Calculated properties

compound & symmetry & theory & result \\
\hline
Li4RuSiO6 & C2 & DFT (r2SCAN) & ΔH$_{f}$ -2.2 eV/atom \\
strontium nickel palladium antimonide Sr$_{2}$NiPd$_{3}$Sb$_{4}$ & P-4m2 & DFT (r2SCAN) & absorptive part of the interband relative permittivity at 3 eV 6.6; absorptive part of the interband relative permittivity at 5 eV 8.4 \\
AgAu3Zn & P-1 & DFT (r2SCAN) & closest Au–Zn contact distance 2.68 angstrom; shortest Ag–Ag distance 2.80 angstrom \\
yttrium chromium vanadium oxide Y$_{2}$CrVO$_{8}$ & F222 & r2SCAN+U & avg. spin mag. moment per Cr (own + induced) 1 μ_B \\
BaMn$_{2}$O(PO$_{4}$)$_{2}$ & C2 & r2SCAN+U & elastic tensor component C$_{44}$ 28.3 GPa; elastic tensor component C$_{55}$ 39.9 GPa; elastic tensor component C$_{66}$ 46.7 GPa; elastic tensor component C$_{15}$ -11.8 GPa; elastic tensor component C$_{25}$ 5.1 GPa; elastic tensor component C$_{35}$ -10.2 GPa \\
Na$_{2}$Sb$_{4}$O$_{7}$ & C2/c & r2SCAN + SOC & valence-band spin-splitting energy 0.00 meV; VB spin-splitting coefficient α 0.00 eV Å; CB spin splitting 0.00 meV; conduction-band spin-splitting coefficient α 0.00 eV Å \\
CH$_{6}$N$_{6}$O$_{5}$ & P-1 & hybrid DFT (HSE06) & calculated E$_{g}$ (direct) 4.81 eV; calculated energy gap including spin-orbit interaction 4.79 eV \\
Sc$_{2}$Ir$_{5}$B$_{2}$P & P4/mbm & DFT (r2SCAN) & magnitude of C$_{Q}$(B) 0.483 MHz; highest NQR transition frequency for B 0.245 MHz; V$_{zz}$ at the P nucleus -1.29 ×10²¹ V/m²; EFG asymmetry (P) 0.00 \\
La$_{2}$Cu$_{4}$AgAl$_{3}$ intermetallic & P-4m2 & DFT (r2SCAN) & lanthanum 5d density of states at the Fermi energy per eV per lanthanum atom 1.23; lanthanum 4f density of states at the Fermi energy per eV per lanthanum atom 0.091; copper 3d density of states at the Fermi energy per eV per copper atom 0.14; silver 4d density of states at the Fermi energy per eV per silver atom 0.083; aluminum 3p density of states at the Fermi energy per eV per aluminum atom 0.80 \\
Mn3B7O13Br & F-43c & r2SCAN+U & ⟨q$_{Bader}$⟩(Mn) 1.56 e; ⟨q$_{Bader}$⟩(B) 2.43 e; ⟨q$_{Bader}$⟩(O) -1.61 e; ⟨q$_{Bader}$⟩(Br) -0.75 e \\
bismuth scandium vanadium oxide BiScV$_{2}$O$_{8}$ & P-3m1 & DFT (r2SCAN) & compression modulus 106 GPa \\
zinc beryllium selenide ZnBeSe$_{2}$ & P-4m2 & r2SCAN shifted to the HSE06 gap & ordinary-ray index of refraction at a wavelength of 589 nm 2.50; n (E ∥ c, λ = 589 nm) 2.53 \\